Task: estimate the DFT (PBEsol) result for trigonal NaK5P2 (P3m1) (remark: doubtful: the cell and its end members may not have kept one structure).
Answer: energy of mixing from Na3P and K3P in the P63/mmc structure 22.20 meV/atom

Q: What does DFT (PBEsol) give for hexagonal Na5KP2 (P-6m2) (remark: doubtful: the cell and its end members may not have kept one structure)?
A: The energy of mixing from Na3P and K3P in the P63/mmc structure is 50.53 meV/atom.